When ScCuHfSe4 (Imma) is calculated with MACE-MPA-0+D3(BJ) (machine-learned potential), the incompressibility is 70 GPa.

When Gd3Al5O12 (Ia-3d) (on the lattice of Gd3Ga5O12) is calculated with PET-OMat-S (machine-learned potential), the incompressibility is 118 GPa.